DFT results

At the SCAN+rVV10 level, a Ti$_{Ta}$ center in GaMn$_{2}$Ta [Fm$\bar{3}$m, cubic] (on 1 of 8 sublattice sites) (remark: doubtful) shows a density of states within about 0.4 eV of the Fermi energy of 0.582 states/eV per atom, a DOS spin polarization near E$_{F}$ of -8.48 %, a total magnetic moment per cell of 41.55 μ_B and a maximum spin magnetic moment on a single atom of 3.188 μ_B.